DFT results

Calculations on LiAg₃Hg₂Si₂Se₈ in P1, #1 with PBEsol yield a calculated density of 5.951 g cm⁻³, a nearest-neighbor distance averaged over all atoms of 2.402 Å, a unit cell dimension a of 6.834 Å, a unit-cell edge length b of 7.190 Å, a unit cell dimension c of 8.062 Å and a mean bond length at the Li site for 4-fold coordination of 2.527 Å.
Calculations on Zn on the As site in BaRh₂SnAs in I4mm, #107 (substituted fraction x = 1/5) with PBEsol yield a ΔE_sub of 1.27 eV.
Calculations on the (010) facet of RbAu₂PSe₄ in I222, #23 (12.0 Å thick film) with LDA yield an EA of 3.90 eV.
Calculations on a (100) film of VRh2 (about 10 Å thick, with Ni for the outermost Rh) with HSE06 yield a theoretical Eg of 0.00 eV.